Calculated properties

Within HSE, rhombohedral Mg3CoCl8 in R-3m is found to have a theoretical layer band gap of 4.51 eV. triclinic NaSeBr4 in P-1 was studied in r²SCAN+rVV10, where its theoretical layer band gap equals 0.46 eV and its theoretical layer least direct gap equals 0.53 eV. Within HSE, triclinic WP4O13 in P-1 is found to have a theoretical layer band gap of 3.50 eV. monoclinic Co2PdNb4Se12 in C2/m was studied in r²SCAN+rVV10, where its theoretical layer band gap equals 0.00 eV. triclinic CuC4NH3I in P-1 was studied in HSE, where its theoretical layer band gap equals 1.70 eV. Within r²SCAN+rVV10, monoclinic AgSeO3 in P2_1/m is found to have a theoretical layer band gap of 0.00 eV. monoclinic LiTiCl4 in P2/m was studied in HSE, where its theoretical layer band gap equals 2.97 eV. MoS2 in P63/mmc was studied in HSE, where its theoretical layer band gap equals 2.16 eV. orthorhombic tantalum(IV) selenide (TaSe2) in Fmm2 was studied in HSE, where its theoretical layer band gap equals 0.66 eV. trigonal Li2PdBr6 in P-31m was studied in HSE, where its theoretical layer band gap equals 2.21 eV. rhombohedral Zr3SbS8 in R-3m was studied in r²SCAN+rVV10, where its theoretical layer band gap equals 0.00 eV. orthorhombic ZrSiTe4 in Cmc2_1 was studied in HSE, where its theoretical layer band gap equals 1.29 eV. triclinic C20H16N4O16Yb2 in P-1 was studied in HSE, where its theoretical layer band gap equals 3.90 eV. Within HSE, monoclinic AsP in C2/m is found to have a theoretical layer band gap of 1.53 eV. Within r²SCAN+rVV10, triclinic C5H5N2NaO4 in P-1 is found to have a theoretical layer band gap of 2.16 eV and a theoretical layer least direct gap of 2.59 eV. triclinic LiSc2I6 in P-1 was studied in HSE, where its theoretical layer band gap equals 1.24 eV. Within HSE, orthorhombic LiTl2AsS4 in Fddd is found to have a theoretical layer band gap of 3.05 eV. Within HSE, monoclinic YUSe4 in C2/m is found to have a theoretical layer band gap of 1.79 eV. monoclinic PtTiTe2 in P2_1/c was studied in HSE, where its theoretical layer band gap equals 0.89 eV. Within HSE, MgZnF4 in C2/m is found to have a theoretical layer band gap of 7.95 eV. monoclinic C12H8N4O14Pr2 in C2/c was studied in HSE (remark: 4f levels left out), where its theoretical layer band gap equals 4.59 eV. rhombohedral Bi2Te2Se in R-3m was studied in HSE, where its theoretical layer band gap equals 1.35 eV. Within r²SCAN+U+rVV10, trigonal V3TeCl7 in P3m1 is found to have a theoretical layer band gap of 1.05 eV, a theoretical layer least direct gap of 1.06 eV and a theoretical layer band gap with spin-orbit coupling of 0.97 eV. Within HSE, triclinic AgFe2Br6Cl2 in P-1 is found to have a theoretical layer band gap of 1.10 eV. rhombohedral carbon (C) in R-3m was studied in HSE, where its theoretical layer band gap equals 1.49 eV. monoclinic bismuth disulfide (BiS2) in P2_1 was studied in HSE, where its theoretical layer band gap equals 2.03 eV. Within HSE, monoclinic hafnium triselenide (HfSe3) in P2_1/m is found to have a theoretical layer band gap of 1.19 eV. Within HSE, PbSb2Te4 in R-3m is found to have a theoretical layer band gap of 1.17 eV. monoclinic SnGe2As3 in C2/m was studied in HSE, where its theoretical layer band gap equals 1.81 eV. orthorhombic Sn2SeS3 in Pmn2_1 was studied in HSE, where its theoretical layer band gap equals 1.89 eV. SnSe in Cmcm was studied in HSE, where its theoretical layer band gap equals 2.15 eV. Within HSE, triclinic MoTe4Br in P-1 is found to have a theoretical layer band gap of 1.64 eV.